DFT results

Within r2SCAN+rVV10, a free-standing brookite TiO2(001) slab with 6 cation layers (indexed on a 9.2 × 5.4 × 5.1 Å cell, bare) (remark: not checked against measurements) is found to have a mean cation Bader charge in cation layer 1 (counted from the surface, mean of both faces) of 2.24 e, a mean cation Bader charge in cation layer 2 (counted from the surface, mean of both faces) of 2.33 e and a mean cation Bader charge in cation layer 3 (counted from the surface, mean of both faces) of 2.35 e.

Within r2SCAN+rVV10, a freestanding (011)-oriented ZrO2 thin film 8 cation layers thick, cut from the ferroelectric orthorhombic Pca2_1 phase (polar axis c, with 1 × (O replaced by NH) on each face per 38 Å² cell, faces named by its polarization as cut) (remark: not checked against measurements; the film left that phase as it relaxed, and what it became depends on the search) is found to have a mean cation Bader charge in cation layer 1 (counted from the polarization's positive face) of 2.59 e, a mean cation Bader charge in cation layer 2 (counted from the polarization's positive face) of 2.62 e, a mean cation Bader charge in cation layer 3 (counted from the polarization's positive face) of 2.66 e, a mean cation Bader charge in cation layer 4 (counted from the polarization's positive face) of 2.67 e, a mean cation Bader charge in cation layer 5 (counted from the polarization's positive face) of 2.67 e and a mean cation Bader charge in cation layer 6 (counted from the polarization's positive face) of 2.66 e.

a free-standing (100) slab of tetragonal (P42/nmc) Hf0.5Zr0.5O2 with 8 cation layers (indexed on a 3.6 × 3.6 × 5.2 Å cell, Hf and Zr in alternate planes, with 3 × (O replaced by NH) on each face per 37 Å² cell) was studied in r2SCAN+rVV10 (remark: not checked against measurements; it may have no barrier to the lower form; only metastable), where its mean cation Bader charge in cation layer 1 (counted from the surface, mean of both faces) equals 2.52 e, its mean cation Bader charge in cation layer 2 (counted from the surface, mean of both faces) equals 2.61 e, its mean cation Bader charge in cation layer 3 (counted from the surface, mean of both faces) equals 2.66 e and its mean cation Bader charge in cation layer 4 (counted from the surface, mean of both faces) equals 2.68 e.

a free-standing (100) film of 2 cation layers cut from body-centred tetragonal (P42/mnm) ZnO (indexed on a 5.5 × 5.5 × 3.3 Å cell, bare) was studied in r2SCAN+rVV10 (remark: not checked against measurements), where its mean cation Bader charge in cation layer 1 (counted from the surface, mean of both faces) equals 1.26 e.

Within r2SCAN+rVV10, a freestanding (010)-oriented HfO2 thin film 2 cation layers thick, cut from the ferroelectric orthorhombic Pca2_1 phase (polar axis c, in-plane lattice relaxed, with areas as cut, bare) (remark: not checked against measurements; the film left that phase as it relaxed, and what it became depends on the search) is found to have a mean cation Bader charge in cation layer 1 (counted from the surface, mean of both faces) of 2.56 e.

Within r2SCAN+rVV10, a substrate-free (001) film of beta-Ga2O3 (C2/m) made up of 6 cationic layers (indexed on a 12.2 × 3.0 × 5.8 Å cell, 2×1 cell, with 2 HF taken up on each face per 37 Å² cell) (remark: not checked against measurements) is found to have a mean cation Bader charge in cation layer 1 (counted from the surface, mean of both faces) of 1.99 e, a mean cation Bader charge in cation layer 2 (counted from the surface, mean of both faces) of 1.95 e and a mean cation Bader charge in cation layer 3 (counted from the surface, mean of both faces) of 1.95 e.

Within r2SCAN+rVV10, an isolated AlN(110) slab of 3 cation planes built from the B1 (Fm-3m) phase (bare) (remark: not checked against measurements) is found to have a mean cation Bader charge in cation layer 1 (counted from the surface, mean of both faces) of 2.26 e and a mean cation Bader charge in cation layer 2 (counted from the surface, mean of both faces) of 2.45 e.